KIrSe2 (R-3m) was studied in PET-OMat-S+D3(BJ) (machine-learned potential), where its energy of formation equals -0.64 eV per atom.

W2MoPd (P4/mmm) was studied in PET-MAD-S 1.6 (machine-learned potential), where its bulk modulus equals 244 GPa.

Within DFT (r2SCAN), BaPb2N2 (P-3m1) (remark: without LO-TO splitting) is found to have a top optical phonon of 470 cm⁻¹.

Ta4NbW (C2/m) ((010) in-plane biaxial strain of -0.8%) was studied in hybrid DFT (HSE06), where its computed band gap equals 0.00 eV.

Within r2SCAN-L, MnRhF6 (R-3) (remark: not the ground state; doubtful: it includes the strain energy of another functional's geometry) is found to have an energy of formation of -2.14 eV per atom.

NaCd2InSe2S2 (Fmm2) was studied in ωB97X, where its volume equals 27.8 Å³ per atom.

Zr4CuAg (P4/mmm) (fixed Zr4AuAg cell) was studied in DFT (r2SCAN), where its density of states within about 0.2 eV of the Fermi level equals 0.628 states/eV per atom, its Drude plasma energy (mean over directions) equals 3.031 eV, its Drude plasma energy (in the basal plane) equals 3.184 eV, its Drude plasma energy (along c) equals 2.698 eV, its resistivity times mean free path, ρλ (mean over directions) equals 20.73 10⁻¹⁶ Ω m² and its resistivity times mean free path, ρλ (in the basal plane) equals 17.89 10⁻¹⁶ Ω m².

SiO2 (Pna2_1) was studied in hybrid DFT (HSE06), where its density equals 2.173 g/cm³, its mean distance to the nearest neighbour equals 1.609 Å, its lattice constant a equals 5.112 Å, its lattice constant b equals 7.096 Å, its lattice constant c equals 5.063 Å and its mean distance from the Si site to its 4 nearest neighbours equals 1.610 Å. As measured, SiO2 (hexagonal quartz-like) has a density of 2.65 g/cm³.